* cubic LaAlO3 [#221], under biaxial strain of +1% in the (001) plane: LAK (remark: doubtful) orientationally averaged effective hole mass (harmonic average) 0.943 m0